r2SCAN meta-GGA run on interstitial B at the (111) twin boundary in MnP-type NiSi, 0.88 solute atoms per nm² (remark: not checked against measurements) finished: segregation energy from the same sort of site in bulk NiSi (negative if bound) (most stable site) = -1.77 eV